Computed values

formula  symmetry  case  lab value  functional  remark  result
rock-salt AlAs  Fm-3m  -  -  DFT-PBEsol  -  electronic DOS in a window of about ±0.2 eV centered on the Fermi energy 0.393 states/eV per atom; ⟨vF⟩ 7.483 10⁵ m/s; energy relative to wurtzite 198.6 meV per atom
NiPdCo2  No. 187  -  -  LAK  -  electronic DOS in a window of about ±0.2 eV centered on the Fermi energy 0.958 states/eV per atom; ⟨vF⟩ 3.379 10⁵ m/s; DOS spin polarization near EF -73.98 %; maximum spin magnetic moment on a single atom 2.067 μ_B
HfTe2  No. 164  biaxially strained by +3.6% in the (0001) plane  -  DFT-r2SCAN  -  electronic DOS in a window of about ±0.2 eV centered on the Fermi energy 0.131 states/eV per atom
Co3Pd2  No. 166  -  -  DFT (LDA)  -  electronic DOS in a window of about ±0.2 eV centered on the Fermi energy 1.033 states/eV per atom; DOS spin polarization near EF -66.98 %; maximum spin magnetic moment on a single atom 1.861 μ_B
fluorite-type CoSi2  Fm-3m  +1.6% biaxial strain in the (001) plane  -  DFT-PBEsol  -  electronic DOS in a window of about ±0.2 eV centered on the Fermi energy 0.347 states/eV per atom; ⟨vF⟩ 7.354 10⁵ m/s; strain energy Es 4.640 meV per atom; mean in-plane stress σ∥ (positive = tensile) 3.730 GPa
Ga2In2AsSb3  No. 44  under 0.5 GPa pressure  -  DFT-PBE  -  electronic DOS in a window of about ±0.2 eV centered on the Fermi energy 0.503 states/eV per atom
AlVTe4  -  sheet, +0.8% biaxial strain in its plane  -  DFT-PBEsol  -  electronic DOS in a window of about ±0.2 eV centered on the Fermi energy 0.577 states/eV per atom; DOS spin polarization near EF 44.32 %; maximum spin magnetic moment on a single atom 0.952 μ_B; strain energy Es 0.870 meV per atom; average in-plane stress σ2D (+ tensile, − compressive) 0.567 N/m
C15 CaPd2  Fd-3m  -  -  DFT-PBEsol  -  electronic DOS in a window of about ±0.2 eV centered on the Fermi energy 0.572 states/eV per atom
Mn2PCl  No. 156  ferromagnetic order  -  DFT (LDA)  -  electronic DOS in a window of about ±0.2 eV centered on the Fermi energy 0.863 states/eV per atom; ⟨vF⟩ 1.196 10⁵ m/s; DOS spin polarization near EF -52.79 %; maximum spin magnetic moment on a single atom 3.453 μ_B
RuWN  No. 129  +2.4% [100] uniaxial strain  -  vdW-DF-cx  -  electronic DOS in a window of about ±0.2 eV centered on the Fermi energy 0.704 states/eV per atom
4H-Au  -  -1.5% [0001] uniaxial strain  -  TPSS  doubtful: the k-mesh, or the interpolation on it, may be too coarse  electronic DOS in a window of about ±0.2 eV centered on the Fermi energy 0.290 states/eV per atom
B2 CoFe  -  -  ordered moment 2.9 μB (for Fe, ordered alloy, neutron diffraction and magnetometer)  PW91  -  electronic DOS in a window of about ±0.2 eV centered on the Fermi energy 0.748 states/eV per atom; ⟨vF⟩ 3.780 10⁵ m/s; DOS spin polarization near EF -57.73 %; maximum spin magnetic moment on a single atom 2.760 μ_B